Simulation summary

According to transition-state theory on optB88-vdW//r2SCAN+rVV10, the reaction [C2H3O2]* + Zr(NMe2)4 → NMe2* + [C2H3O2]Zr(NMe2)3* (Zr(NMe2)4 = tetrakis(dimethylamido)zirconium) at a full inhibitor layer of acetic acid (bound by AcOH → C2H3O2* + ½ H2; 6.7 per nm²), less one molecule per cell, on clean Cu(111) surface (1.48 nm² supercell, gas pressure 10 Pa) (remark: not checked against measurements; from a constrained structure, not a true saddle; the top may be a constrained point on the way into the layer; with estimated vibrations) has a log10 k_fwd (k_fwd in s⁻¹, adsorbed reactant) at 250 °C of 5.5. According to optB88-vdW//rev-vdW-DF2, the dissociation of adsorbed CH3C(CH)CH3 into adsorbed CH3C(C)CH3 and H on Ni(111) (remark: not checked against measurements) has a reaction energy for separately adsorbed reactants and products of -0.42 eV.